SiO$_2$(101) (α-cristobalite, 4.9 single silanols/nm²), reaction O-SiH2(NEt2)* + N2H4 → O-SiH2(NHNH2)* + HNEt2 (co-reactant's ligand exchange; following O-H* + SiH2(NEt2)2 → O-SiH2(NEt2)* + HNEt2; the grafted Si is bonded to one O of the surface), 1.63 nm² surface cell | rev-vdW-DF2//r2SCAN+rVV10 (remark: not checked against measurements) | reactant adsorption energy (negative if bound): -0.86 eV | reaction energy from separated reactants to separated products: 0.12 eV | E(separated products) − E(separated reactants) at the best site found: -0.15 eV
(2×1)-reconstructed Si(100) surface with each dimer atom capped by a single H, etch step (*O)(*Si)(*SiH)SiH + HCl(g) → (*O)(*SiH)SiHCl + *SiH (HCl breaking the Si-Si back bond; O inserted in one of its back bonds), 1.18 nm² supercell | RPBE//r2SCAN+rVV10 (remark: not checked against measurements) | reactant adsorption energy (negative if bound): 0.03 eV
Ge(111) surface with each topmost Ge atom bonded to one H atom, etch step (*Ge)SiH(OH)2 + HCl(g) → *GeH + SiHCl(OH)2(g) (HCl breaking the last Si-Ge back bond), 1.25 nm² supercell | RPBE//r2SCAN+rVV10 (remark: not checked against measurements) | reactant adsorption energy (negative if bound): -0.04 eV | reaction energy from separated reactants to separated products: -0.94 eV | energy of reaction from infinitely separated reactants to surface-bound products prior to desorption: -0.81 eV | desorption energy E$_{des}$ of the volatile product: -0.13 eV
Si$_{0.5}$Ge$_{0.5}$(100)-(2×1) with its dimer atoms each bearing one Cl, etch step (*Si)GeCl3 + Cl(g) → *Si• + GeCl4(g) (Cl• breaking the last Ge-Si back bond, from the Ge side; once the site has reacted with 2 Cl2), four-coordinate germanium site, initial bond distances 2.17, 2.18 and 2.19 Å to chlorine and 2.53 Å to silicon, 1.22 nm² cell | r2SCAN+rVV10 (remark: not checked against measurements; includes the strain of a crowded layer; one random arrangement of the alloy; without the halogen atom's spin-orbit coupling) | adsorption energy before reaction (negative if bound): -0.36 eV | reaction energy from the separated reactants to the separated products: -3.65 eV | energy change from the separated reactants to the products as adsorbed, desorption not included: -4.00 eV
fluorinated wurtzite ZnO(10-10), with 11.9 F per nm², ligand transfer F* + SiBr(CH3)3 → Br* + SiF(CH3)3, which hands Br to a top Zn atom (originally bonded to 4 F and 1 O), 1.34 nm² cell | ωB97M-V//r2SCAN+rVV10 (remark: not checked against measurements; the surface is metastable, as it has a lower form) | adsorption energy before reaction (negative if bound): -0.72 eV | reaction energy from the separated reactants to the separated products: -1.11 eV | energy change from the separated reactants to the products as adsorbed, desorption not included: -1.32 eV | ΔE$_{des}$ of the gaseous product: 0.21 eV
otherwise H-covered 4H-SiC(000$\bar{1}$), reaction H2O(g) → OH* + H* (dissociative adsorption) at two neighbouring top atoms (bare C and bare C), surface cell area 0.98 nm² | rev-vdW-DF2//r2SCAN+rVV10 (remark: not checked against measurements) | adsorption energy before reaction (negative if bound): -0.32 eV | energy of reaction, from isolated reactants to product: -2.88 eV
otherwise H-covered Ge(001)-2×1, reaction BCl3(g) → BCl2* + Cl* (dissociative adsorption; BCl2 goes to the Ge atom and Cl to the Sn atom) at the two atoms of one dimer (bare Ge and bare Sn), 2.56 nm² cell | HSE06-D3(BJ)//r2SCAN+rVV10 (remark: not checked against measurements) | adsorption energy before reaction (negative if bound): -0.86 eV | energy of reaction, from isolated reactants to product: -1.57 eV
OH-terminated amorphous HfO$_2$ (6.7 OH/nm²), reaction O-H* + ZnEt2 → O-ZnEt* + C2H6 (first ligand exchange), surface cell area 1.19 nm² | ωB97M-V//r2SCAN+rVV10 (remark: not checked against measurements; one patch of a glass that a learned potential made) | adsorption energy before reaction (negative if bound): -1.10 eV | reaction energy from separated reactants to separated products: -1.89 eV | energy of the separated products relative to the separated reactants, at the best site found: -2.01 eV | E$_{rxn}$ with the gaseous product still adsorbed, relative to the separated reactants: -2.22 eV | energy of desorption of the gaseous product: 0.34 eV